Simulation summary

NaBiTi2O6 (sodium bismuth titanium oxide) in R3
functional: r2SCAN meta-GGA
density: 5.99 g/cm³
energy above competing phases: 12 meV/atom
cohesive energy: 5.62 eV/atom
experimental value: Na0.5Bi0.5TiO3 (alloy, rhombohedral perovskite, R3c): density = 6.01 g/cm³ (ceramic, X-ray density, powder XRD Rietveld)

orthorhombic As2O5
functional: diffusion Monte Carlo on cohesion (with LDA's fixed nodes, against r2SCAN)
correction by diffusion Monte Carlo to the cohesive energy: 0.05 eV per atom

RuIrO4 in Cmmm
functional: r2SCAN meta-GGA
density: 9.40 g/cm³
energy above competing phases: -2 meV/atom
states at Fermi level: 0.40 per eV per atom

intermetallic Sc5MgCo4 in R-3m
functional: r2SCAN meta-GGA
density: 4.74 g/cm³
energy above competing phases: 76 meV/atom
cohesive energy: 4.26 eV/atom
states at Fermi level: 0.61 per eV per atom

Ag2CdGeSe4 in Pc
functional: HSE06 hybrid DFT
computed band gap: 1.3 eV

Li3Co3Ti6O16 (lithium cobalt titanium oxide) in P21
functional: HSE06 hybrid DFT
computed band gap: 1.1 eV

FeVTe3 (iron vanadium telluride) in P21/m
functional: r2SCAN+rVV10
largest atomic moment: 3.04 μB
magnetisation: 0.00 T
size of the spin polarisation at Fermi level: 0.00 %

HfGeO4 in I41/a
functional: r2SCAN meta-GGA
shear modulus: 104 GPa
Young's modulus: 272 GPa

NaAgGa2O4 (sodium silver gallium oxide) in P-3m1
functional: r2SCAN meta-GGA
formation energy: -1.7 eV per atom

CdNi2O4 in I41/amd
functional: G0W0@HSE06
least direct gap within one spin by G0W0 from HSE06: 2.28 eV
splitting of the conduction edge between the spins by G0W0 from HSE06: 0.51 eV
band gap by G0W0 from HSE06: 1.86 eV
splitting of the valence edge between the spins by G0W0 from HSE06: 0.82 eV

Y2BiO2 (yttrium bismuth oxide) in I4/mmm
functional: r2SCAN meta-GGA
volume: 20 Å³ per atom

Co3SnB (cobalt tin boride) in Pm-3m
functional: r2SCAN meta-GGA
formation energy: 0.0 eV per atom

intermetallic Zr5GaSn3 in P63/mcm
functional: r2SCAN meta-GGA
density: 7.58 g/cm³
energy above competing phases: -62 meV/atom
cohesive energy: 5.27 eV/atom
states at Fermi level: 0.63 per eV per atom

NbVCl6 in P2/m
functional: r2SCAN+U+rVV10
computed band gap: 0.2 eV

cotunnite-type SrH2 in Pnma, (102) surface
functional: r2SCAN meta-GGA
surface energy: 0.5 J/m²

magnesite (MgCO3), (10-14) facet
functional: r2SCAN+rVV10
surface energy: 0.8 J/m²

Mn4FeGe3 (manganese iron germanide) in P-31m
functional: r2SCAN meta-GGA
formation energy: -0.2 eV per atom

Sr6Y2Ga4O15 in P2/c
functional: r2SCAN meta-GGA
density: 5.05 g/cm³
energy above competing phases: -7 meV/atom
cohesive energy: 5.60 eV/atom

Cu6CrO8 (copper chromium oxide) in Fm-3m
functional: r2SCAN+U
remark: not an altermagnet
spin polarisation of a current along its best direction: 0.00 %
largest altermagnetic splitting: 0.00 eV
mean altermagnetic splitting: 0.000 eV

GeSe in R-3m
functional: HSE06 hybrid DFT
computed band gap: 0.2 eV
experimental value: GeSe (orthorhombic, Pnma): band gap = 1.16 eV

Cu4P3Se4 in P-1
functional: r2SCAN meta-GGA
net magnetic moment: 0.0 μB per atom

Bi2HgO5 (bismuth mercury oxide) in Pbca
functional: HSE06 hybrid DFT
computed band gap: 1.3 eV

FeCo6 in C2/m
functional: r2SCAN meta-GGA
computed band gap: 0.0 eV

Zr2N2S in P63/mmc
functional: the RPA on the rivals' mixture (on r2SCAN's orbitals)
energy above the rivals' mixture by the RPA: -175 meV per atom